Simulation summary

Formula	Symmetry	Theory	Result
C26H24Cl2N8NiO10S2	P-1, triclinic	r²SCAN+rVV10	n(Ni 3d) per atom summed over filled states 8.3; Ni 3d-band center vs. VBM (occupied states) -1.53 eV; n(C 2p) per atom summed over filled states 2.7; C 2p-band center vs. VBM (occupied states) -5.25 eV; n(O 2p) per atom summed over filled states 4.7; O 2p-band center vs. VBM (occupied states) -3.87 eV
Cs1 F5 Ni1 Pd1	Imma, orthorhombic	r²SCAN+U	average QTAIM atomic volume of Cs 34.1 Å3; average QTAIM atomic volume of Ni 8.8 Å3; average QTAIM atomic volume of Pd 17.4 Å3; average QTAIM atomic volume of F 13.7 Å3